Formula  Space group  Theory  Remark  ω_max(Γ) [1/cm]
Hf2Ni2SiGe3  Amm2  PET-OMat-S (machine-learned potential)  without LO-TO splitting  450
C5H8BrIN2OTe  P-1  HSE06+D3(BJ)  without LO-TO splitting  3433
Au3AsSe4  P-43m  BEEF-vdW  without LO-TO splitting  172
Pt8SbP2  C2/m, no. 12  PET-OMat-S (machine-learned potential)  without LO-TO splitting  363
hcp Pd  -  MEAM (force field)  without LO-TO splitting  191
Ti3CoBi  P2_1/m, no. 11  PET-OMat-S (machine-learned potential)  without LO-TO splitting  291
Ge2BiSbTe5  P1  PET-MAD-S 1.6 (machine-learned potential)  without LO-TO splitting  175
AlGeS3  P-31m, no. 162  PET-OMAD-S+D3(BJ) (machine-learned potential)  without LO-TO splitting  413
PbCdSn4S6  P2/m, no. 10  MACE-MPA-0 (machine-learned potential)  without LO-TO splitting  240
ordered SnS0.25Se1.5Te0.25  P3m1, no. 156  rVV10  without LO-TO splitting  271
Co2NiPd  P4/nmm  PET-OMat-S (machine-learned potential)  without LO-TO splitting  254
RuNiPtGa  F-43m, no. 216  SOGGA  without LO-TO splitting  207
InB4P4Sb  Imm2, no. 44  MACE-MPA-0 (machine-learned potential)  without LO-TO splitting  523
Sn9Si2C  P3m1, no. 156  GFN1-xTB (tight binding)  without LO-TO splitting  572
LiGe2  R-3m, no. 166  r2SCAN  without LO-TO splitting  386
CsRb3Gd4O8  R-3m  PBEsol  without LO-TO splitting  485